{"formula": "NaGeP", "sg": "P6_3mc", "case": "(11-20) facet, 10.9-Å-thick slab", "xc": "GGA-PBEsol", "ionisation energy [eV]": 3.7}
{"formula": "ThZr2O6", "sg": "C2/m", "xc": "SevenNet-0 (machine-learned potential)", "incompressibility [GPa]": 125}